DFT results

According to r2SCAN+rVV10//rev-vdW-DF2, RhO(EtCp) adsorbed on Rh(100) (remark: the same calculation in rev-vdW-DF2 missed its lab check; a bond is so stretched that an adsorbate may be little more than its pieces) has a ΔE$_{form}$ (ref. Rh(s), CH$_4$(g), H$_2$O(g), H$_2$(g)) of 6.15 eV.
According to r2SCAN+rVV10//rev-vdW-DF2, Ir(100) with adsorbed NH$_2$N (remark: the same calculation in rev-vdW-DF2 missed its lab check) has a formation energy ΔE$_f$ with respect to gaseous NH$_3$ and H$_2$ of 0.80 eV.